Calculated properties

Ba2Al5 (Cmcm) by r2SCAN -> magnetic moment 0.0 μB/atom
Sc₃NiGa₃Si₂ (P6̄2m, hexagonal) by r2SCAN -> volume 16 Å³/atom
MoClF₂ (Imma, orthorhombic) by r2SCAN -> volume 17 Å³/atom
La₃Te₂I₅ (P2₁/m, monoclinic) by r2SCAN -> volume 42 Å³/atom